DFT results

Compound & Symmetry & Theory & abs(m_spin) on V (SOC) [Bohr magnetons] & Total spin mag. moment incl. SO coupling [μB per formula unit] \\
\hline
KBiVBr6 & P-31c, no. 163 & r2SCAN+U+rVV10 & 2.59 & 2.99 \\